First-principles data

| Compound | Space group | Theory | Theoretical bandgap energy [eV] |
|---|---|---|---|
| C₁₂H₂₄CuN₁₀O₈ | P1̄, triclinic | r2SCAN+rVV10 | 1.97 |